Formula & Symmetry & Method & Result \\
\hline
Mg5CrAs4 & Pmmn & r2SCAN+rVV10 & net magnetic moment 0.00 μB per atom \\
Nb3Mn & No. 65 & r2SCAN & volume 17.1 Å³ per atom \\
Y4SbO4I(001) surface & No. 12 & r2SCAN & surface energy 0.67 J/m² \\
CaSnGe2Se4 & No. 123 & r2SCAN+rVV10 & formation energy -0.74 eV per atom \\